First-principles data

Compound	Symmetry	Method	Result
Cl1 Cu1 S2	P2_1/c	r²SCAN+rVV10	m_h* along a 0.94 m0; b-axis hole effective mass 1.3 m0; effective hole mass along the ab-plane normal 22 m0
Cu1 Sb3 Zr2	P-4m2	r²SCAN	computed E_gap 0.00 eV